First-principles data

1. Ca(OH)2·H2O [Cm]: r2SCAN+rVV10 D_calc 2.11 g cm⁻³, energy above the lowest-energy combination of other phases 22 meV per atom, energy of cohesion 4.17 eV/atom
2. ferroelectric AsCsH2O4: PBEsol D_calc 3.63 g cm⁻³ [measured: AsCsH2O4 (I-42d): density = 3.53 g/cm³ (single crystal)]
3. Co2O2(SO4)·3H2O [Cc], no spin: r2SCAN+rVV10 D_calc 3.40 g cm⁻³, energy of cohesion 4.13 eV/atom
4. C6H8O4Se2 [P-1]: r2SCAN+rVV10 D_calc 2.24 g cm⁻³, energy above the lowest-energy combination of other phases 209 meV per atom, energy of cohesion 4.52 eV/atom
5. Cr3F7 [P21/m]: r2SCAN+U D_calc 3.70 g cm⁻³
6. LiAu2 [Pnma]: r2SCAN D_calc 13.52 g cm⁻³, energy of cohesion 3.17 eV/atom, density of states at the Fermi level 0.24 per eV per atom
7. Br2PtTe2Zn [P3m1]: r2SCAN+rVV10 D_calc 6.88 g cm⁻³, energy above the lowest-energy combination of other phases 62 meV per atom, energy of cohesion 3.29 eV/atom
8. Pt2NiGe [I4/mcm]: r2SCAN D_calc 15.53 g cm⁻³, energy above the lowest-energy combination of other phases 57 meV per atom, energy of cohesion 5.25 eV/atom, density of states at the Fermi level 0.28 per eV per atom
9. manganese gallium oxide (MnGaO3) [Cc]: r2SCAN+U D_calc 5.72 g cm⁻³
10. LiCrGeO4 [Imma]: r2SCAN+U D_calc 4.68 g cm⁻³, energy above the lowest-energy combination of other phases -35 meV per atom [measured: LiCrGeO4 (spinel, Fd-3m): density = 4.72 g/cm³ (X-ray density)]
11. L21 AlNi2Sc: r2SCAN D_calc 5.80 g cm⁻³, energy above the lowest-energy combination of other phases -5 meV per atom, energy of cohesion 4.85 eV/atom, density of states at the Fermi level 0.54 per eV per atom
12. AsSbTe3 [R3c]: r2SCAN+rVV10 D_calc 5.26 g cm⁻³, energy above the lowest-energy combination of other phases 96 meV per atom, energy of cohesion 2.62 eV/atom
13. radium cerium oxide (Ra2CeO4) [I4/mmm]: r2SCAN D_calc 7.81 g cm⁻³, energy above the lowest-energy combination of other phases -7 meV per atom, energy of cohesion 5.75 eV/atom
14. cubic NaNbO3: r2SCAN D_calc 4.42 g cm⁻³, energy above the lowest-energy combination of other phases 33 meV per atom, energy of cohesion 5.91 eV/atom [measured: NaNbO3 (orthorhombic, Pbcm): density = 4.55 g/cm³]
15. CoTi3S6 [P-31c]: r2SCAN D_calc 3.83 g cm⁻³, energy above the lowest-energy combination of other phases -5 meV per atom, energy of cohesion 5.06 eV/atom, density of states at the Fermi level 0.38 per eV per atom
16. mercury aluminum chloride (Hg3AlCl4) [P-1]: r2SCAN+D4 D_calc 5.60 g cm⁻³, energy above the lowest-energy combination of other phases 15 meV per atom
17. niobium nickel arsenide (NbNiAs) [Pnma]: r2SCAN D_calc 8.87 g cm⁻³, energy above the lowest-energy combination of other phases -34 meV per atom, energy of cohesion 5.24 eV/atom, density of states at the Fermi level 0.15 per eV per atom
18. Mn2OF2 [C2/c]: r2SCAN+U D_calc 4.33 g cm⁻³
19. Gd-Sc-Ga-Al compound GdSc2GaAl [P42nm]: r2SCAN D_calc 5.11 g cm⁻³, energy above the lowest-energy combination of other phases 70 meV per atom, energy of cohesion 4.16 eV/atom, density of states at the Fermi level 0.82 per eV per atom
20. Ba-Zn-Tl compound Ba5Zn5Tl [P-6m2]: r2SCAN D_calc 5.77 g cm⁻³, energy above the lowest-energy combination of other phases -3 meV per atom, energy of cohesion 2.05 eV/atom, density of states at the Fermi level 0.69 per eV per atom
21. Sc3Au4Ga2 [Amm2]: r2SCAN D_calc 10.67 g cm⁻³, energy above the lowest-energy combination of other phases 36 meV per atom, energy of cohesion 4.29 eV/atom, density of states at the Fermi level 0.56 per eV per atom
22. potassium osmium niobium oxide (K2OsNbO6) [P4/mmm]: r2SCAN D_calc 6.20 g cm⁻³, energy of cohesion 5.46 eV/atom
23. ordered Mg0.5Hg1.5Hf [P4/mmm]: r2SCAN D_calc 13.33 g cm⁻³, energy above the lowest-energy combination of other phases 34 meV per atom, energy of cohesion 2.76 eV/atom, density of states at the Fermi level 0.65 per eV per atom
24. titanium rhenium boride (Ti2ReB2) [P4/mbm]: r2SCAN D_calc 9.07 g cm⁻³, energy above the lowest-energy combination of other phases -64 meV per atom, energy of cohesion 6.76 eV/atom, density of states at the Fermi level 0.21 per eV per atom